DFT results

formula, symmetry, system, theory, E_sol(P_C) [eV], C-site substitutional solution enthalpy of P at solute saturation [eV], volume change per P atom substituting for C [Å³]
HfNb2C2, No. 71, dilute P dopant, r2SCAN meta-GGA, -0.48, 2.12, 10.4
ZrNb5C5, No. 12, dilute P dopant, r2SCAN meta-GGA, -0.01, 2.40, 10.7
Ti2V2C3, No. 12, dilute P dopant, r2SCAN meta-GGA, 0.39, 2.74, 10.5
HfNb5C6, No. 12, dilute P dopant, r2SCAN meta-GGA, 1.31, 2.34, 10.5
Zr5NbC5, No. 12, dilute P dopant, r2SCAN meta-GGA, -1.37, 1.37, 11.8
Ti7TaC8, No. 225, dilute P dopant, r2SCAN meta-GGA, -0.08, 1.59, 9.6